1. monoclinic HfO2 (P21/c), Ta on Hf's site next to interstitial H, charge 0, C1 symmetry, atom: the defect's H, with 1 Ta, 2 O and 1 Hf as neighbours: r²SCAN on-site force constant (stiffest axis, with all other atoms held) 13.8 eV/Å², on-site force constant (middle axis, with all other atoms held) 5.86 eV/Å², on-site force constant (softest axis, with all other atoms held) 3.54 eV/Å², harmonic zero-point energy with H less that with D 75 meV
2. CuAu-type InGaAs2, antisite As on the In sublattice (AsIn), total magnetic moment 0 μB for q = +2 and 1 μB for q = +1: HSE06 (remark: such values missed their lab check) relaxation energy (charge +2, from the geometry of charge +1) 0.17 eV, Huang Rhys factor (charge +2, from the geometry of charge +1) 9.5, effective phonon energy (charge +2, along the +2/+1 configuration coordinate) 17 meV, relaxation energy (charge +1, from the geometry of charge +2) 0.17 eV, Huang Rhys factor (charge +1, from the geometry of charge +2) 9.8, effective phonon energy (charge +1, along the +2/+1 configuration coordinate) 17 meV